{"compound": "PdAu3Sn6", "space_group": "P3m1", "system": "-1.6% (0001) biaxial strain", "method": "PBEsol", "remark": "doubtful: the average over energy may be far from the value at the Fermi level itself, and can even change the other way", "electronic DOS in a window of about ±0.2 eV centered on the Fermi energy [states/eV per atom]": 0.422}